antiferrodistortive strontium titanate, Al(Ti)–F(O) center, charge +1, spin 1/2, on the O site with 4 Sr and 2 Ti at a mean 2.49 Å, about C1 symmetry, nucleus: Sr with 11 O at 2.68 to 2.82 Å and 1 F at 2.94 Å, 2.72 Å from the atom with the most spin / r2SCAN on HSE06 geometries (remark: some of the distortion may be the host's own; the isotropic part lacks core polarization) / isotropic ⁸⁷Sr hyperfine coupling a 5.47 MHz / axial ⁸⁷Sr hyperfine coupling b (A∥ = a + 2b) 0.27 MHz